First-principles data

Q: What does B3LYP-D4/C-PCM with 12 explicit outer waters give for the [Pt(NO3)(H2O)3]⁺ cation in water (square planar, singlet, ligand bound by 1 O; ligand, in any protonation state: nitrate)?
A: The mean length of the bonds between Pt and ligand O is 2.039 Å, the mean Pt–O(water) bond distance is 2.040 Å, the no. of H-bonds donated to outer H₂O is 5 and the H-bond count with outer waters (solute as acceptor) is 4.